Computed values

| formula | symmetry | method | remark | result |
|---|---|---|---|---|
| NaCaAlTeO₆ | P2₁ | DFT-HSE06 | - | calculated direct band gap 4.35 eV |
| Ge₂MoN₄ | P6̄m2 | DFT-HSE06 | - | calculated direct band gap 1.91 eV; calculated Eg^SOC 1.19 eV |
| BiIn₂O₂F₅ | Cmc2₁ | DFT-HSE06 | - | calculated direct band gap 3.42 eV; calculated Eg^SOC 3.32 eV |
| BaY₂ZnO₅ | Pnma | DFT-HSE06 | - | calculated direct band gap 4.71 eV |
| Bi₂Si₂O₇ | C2/m | DFT-HSE06 | - | calculated direct band gap 3.54 eV; calculated Eg^SOC 3.00 eV |
| K₃NaZn₁₂O₁₄ | Pm | DFT-HSE06 | - | calculated direct band gap 2.23 eV |
| LuCoGeO₅ | Pbam | DFT-r2SCAN | - | calculated direct band gap 1.69 eV |
| Li₂CeCl₆ | P4₂/mnm | DFT-HSE06 | - | calculated direct band gap 2.72 eV; calculated Eg^SOC 2.59 eV |
| TlDy15O23(O2) | P1 | HSEsol | 4f levels left out | calculated direct band gap 4.30 eV; calculated Eg^SOC 4.22 eV |
| ZnGaBr3 | P21/c | DFT-HSE06 | - | calculated direct band gap 4.09 eV |
| ZnZr(PO₄)₂ | I4̄m2 | DFT-HSE06 | - | calculated direct band gap 6.54 eV |
| Ca₂AlNbO₆ | P2₁/c | DFT-HSE06 | - | calculated direct band gap 5.25 eV; calculated Eg^SOC 5.17 eV; theoretical density 4.46 g/cm^3; energy above the lowest-energy combination of other phases -12 meV atom⁻¹ |